First-principles data

Formula & Case & Theory & Remark & O 1s binding energy shift without final-state effects, relative to the O average in the defect-free film [eV] & O 1s binding energy shift in the initial-state approximation, relative to the same atom without the defect [eV] \\
\hline
underdense amorphous InGaZnO₄ of density 5.24 g/cm³ & O atom (bonded to 2 In and 1 Zn; 4.00 Å from the defect) at an O vacancy holding two H (charge +2; as one H on metal and a hydroxyl; the missing O was bonded to 2 Ga and 1 Zn; nearest metals Ga at 1.8 Å, Zn at 2.0 Å, Ga at 2.7 Å, Zn at 3.1 Å and Zn at 3.6 Å) & DFT (r2SCAN) & not checked against measurements; a learned potential made the glass; without the cell's charged background, about 0.2 eV higher per unit of positive charge; with the core hole its sign may differ & -0.34 & 0.10 \\